Simulation summary

compound	symmetry	functional	result
RuIr₃	#221	r²SCAN	electrons per atom (filled shells, Ru 4d) 7.2; band centre from the Fermi level (filled shells, Ru 4d) -3.29 eV; electrons per atom (filled shells, Ir 5d) 7.8; band centre from the Fermi level (filled shells, Ir 5d) -3.98 eV
scandium orthoaluminate perovskite	#62	r²SCAN	field gradient Vzz (Sc) -4.03 ×10²¹ V/m²; field gradient's asymmetry (Sc) 0.65; quadrupole coupling size (Sc) 21.4 MHz; highest NQR line (Sc) 4.38 MHz; field gradient Vzz (Al) -0.62 ×10²¹ V/m²; field gradient's asymmetry (Al) 0.44